{"compound": "Ga₃Zn₄PdLa₂", "space_group": "P4̄m2, #115", "method": "DFT (PBEsol)", "DOS near EF (about ±0.4 eV) [states/eV per atom]": 0.474}
{"compound": "Ga₃BNAs₃", "space_group": "P1, #1", "system": "neutral hydrogen at an interstitial site, 32 atoms/cell", "method": "HISS", "DOS near EF (about ±0.4 eV) [states/eV per atom]": 0.089}